Within BLYP, Cd1 Mo1 O6 Si1 [No. 149] ([1-100] axis strained uniaxially by +3.6%) is found to have a strain energy per atom of 7.901 meV atom⁻¹ and a uniaxial stress (tension positive) of 5.754 GPa.